Crystal, Symmetry, System, Theory, Remark, Result
MnCoAl2 intermetallic, P4/mmm, "(1 1 0)-oriented surface, slab: large", r²SCAN, -, r²SCAN adsorption energy of Cl -1.25 eV
Sc3Cu2Ga intermetallic, P-3m1, "(11-20)-oriented surface, slab: large", r²SCAN, -, r²SCAN adsorption energy of Cl -2.97 eV; E_ads of OH (r2SCAN) -2.68 eV; r²SCAN adsorption energy difference ΔE_Cl − ΔE_OH -0.293 eV
Zr2Ni2Pb intermetallic, Cmmm, "(0 0 1)-oriented surface, slab: large", r²SCAN, -, r²SCAN adsorption energy of Cl -3.13 eV; E_ads of OH (r2SCAN) -2.45 eV; r²SCAN adsorption energy difference ΔE_Cl − ΔE_OH -0.681 eV
NbW8 intermetallic, I4/mmm, -, r²SCAN, −2.16 eV on another face, r²SCAN adsorption energy of Cl -2.40 eV